First-principles data

Task: estimate the r2SCAN meta-GGA result for CaVTeO6 (P-31c, #163).
Answer: electrons per atom (filled shells, O 2p) 5.0 and band centre from the valence band top (filled shells, O 2p) -3.97 eV

Q: What does r²SCAN+rVV10 give for TlCdAsTe3 (P21/m, #11)?
A: The electrons per atom (filled shells, Te 5p) is 4.4 and the band centre from the valence band top (filled shells, Te 5p) is -2.09 eV.

Q: What does r²SCAN+U+rVV10 give for KBa2MnCl8 (P-1, #2)?
A: The electrons per atom (filled shells, K 3p) is 6.0, the band centre from the valence band top (filled shells, K 3p) is -11.94 eV, the electrons per atom (filled shells, Ba 5p) is 6.0, the band centre from the valence band top (filled shells, Ba 5p) is -11.03 eV, the electrons per atom (filled shells, Mn 3d) is 5.1 and the band centre from the valence band top (filled shells, Mn 3d) is -3.74 eV.

Q: What does r2SCAN meta-GGA give for yavapaiite-type BaHf(PO4)2?
A: The electrons per atom (filled shells, Ba 5p) is 6.0, the band centre from the valence band top (filled shells, Ba 5p) is -10.17 eV, the electrons per atom (filled shells, Hf 5d) is 1.7, the band centre from the valence band top (filled shells, Hf 5d) is -4.01 eV, the electrons per atom (filled shells, P 3p) is 1.0 and the band centre from the valence band top (filled shells, P 3p) is -4.77 eV.

Task: estimate the r²SCAN+rVV10 result for RbCuUSe3 (Cmcm, #63).
Answer: electrons per atom (filled shells, Rb 4p) 6.0, band centre from the valence band top (filled shells, Rb 4p) -11.23 eV, electrons per atom (filled shells, Cu 3d) 9.7, band centre from the valence band top (filled shells, Cu 3d) -2.32 eV, electrons per atom (filled shells, U 6d) 2.5 and electrons per atom (filled shells, U 5f) 2.9

Q: What does r²SCAN+rVV10 give for Cs3LaPu2S6 (C2/m)?
A: The electrons per atom (filled shells, Pu 5f) is 5.3, the band centre from the valence band top (filled shells, Pu 5f) is -0.67 eV, the electrons per atom (filled shells, S 3p) is 4.8 and the band centre from the valence band top (filled shells, S 3p) is -2.65 eV.

Q: What does r2SCAN meta-GGA give for MgAu14Sn (Amm2, #38)?
A: The electrons per atom (filled shells, Au 5d) is 9.8, the band centre from the Fermi level (filled shells, Au 5d) is -4.37 eV, the electrons per atom (filled shells, Sn 5s) is 1.7, the band centre from the Fermi level (filled shells, Sn 5s) is -7.67 eV, the electrons per atom (filled shells, Sn 5p) is 3.1 and the band centre from the Fermi level (filled shells, Sn 5p) is -4.25 eV.

Q: What does r2SCAN meta-GGA give for Hf3Ni2RhGa3 (P-62m, #189)?
A: The electrons per atom (filled shells, Hf 5d) is 3.0, the band centre from the Fermi level (filled shells, Hf 5d) is -2.62 eV, the electrons per atom (filled shells, Ni 3d) is 8.8, the band centre from the Fermi level (filled shells, Ni 3d) is -2.39 eV, the electrons per atom (filled shells, Rh 4d) is 8.3 and the band centre from the Fermi level (filled shells, Rh 4d) is -2.93 eV.

Q: What does r2SCAN meta-GGA give for Ba2ZnIn4Ga3 (P-4m2, #115)?
A: The electrons per atom (filled shells, Ba 5p) is 5.9, the band centre from the Fermi level (filled shells, Ba 5p) is -13.86 eV, the electrons per atom (filled shells, Zn 3d) is 10, the band centre from the Fermi level (filled shells, Zn 3d) is -7.37 eV, the electrons per atom (filled shells, In 5s) is 1.2 and the band centre from the Fermi level (filled shells, In 5s) is -5.66 eV.

Task: estimate the r2SCAN meta-GGA result for AcH2F6 (C2/m, #12).
Answer: electrons per atom (filled shells, Ac 6d) 0.8, band centre from the valence band top (filled shells, Ac 6d) -1.98 eV, electrons per atom (filled shells, Ac 5f) 0.3, band centre from the valence band top (filled shells, Ac 5f) -1.49 eV, electrons per atom (filled shells, H 1s) 0.3 and band centre from the valence band top (filled shells, H 1s) -5.09 eV

Task: estimate the r2SCAN meta-GGA result for V3AsTe3 (P63/m, #176).
Answer: electrons per atom (filled shells, Te 5s) 1.8, band centre from the valence band top (filled shells, Te 5s) -11.24 eV, electrons per atom (filled shells, Te 5p) 4.4 and band centre from the valence band top (filled shells, Te 5p) -2.88 eV

Q: What does r²SCAN+rVV10 give for Bi4Po2O9Br2 (P4mm, #99)?
A: The electrons per atom (filled shells, O 2p) is 5.0, the band centre from the valence band top (filled shells, O 2p) is -2.33 eV, the electrons per atom (filled shells, Br 4p) is 5.6 and the band centre from the valence band top (filled shells, Br 4p) is -1.39 eV.